- hcp Cd (P63/mmc), (0001) surface, 5.6 Å film: SCAN density of states within about 0.2 eV of the Fermi energy 0.294 states/eV per atom
- orthorhombic cesium lead tribromide (Pnma, No. 62), (010) slab, thickness t = 6.7 Å: revPBE (remark: doubtful: it includes the strain energy of another functional's geometry) E_surf 0.02 J m⁻²